First-principles data

r2SCAN meta-GGA run on Ga6AuCa (space group P4/mmm, tetragonal), (001) plane strained biaxially by -3% finished: strain energy per atom = 1.233 meV atom⁻¹, average in-plane stress (tensile positive) = -0.857 GPa
PET-OMat-S (machine-learned potential) run on RhRbCs2O6 (space group Fm-3m, cubic) finished: longitudinal wave velocity of the polycrystalline aggregate = 3.222 km/s, shear sound speed (polycrystalline) = 1.729 km/s, Debye temperature from elastic constants = 208.6 K